First-principles data

We ran PBEsol on r2SCAN+rVV10 geometries on a free-standing (101) film of 8 cation layers cut from polar orthorhombic (Pca21) ZrO2 (polar axis c, with 1 × (O replaced by N on the positive face and H⁺ added on the negative face) per 37 Å² cell) (remark: not checked against measurements; sensitive to the arrangement of H) and found that its vacuum level at the polarization's positive face minus that at its negative face is 0.38 eV.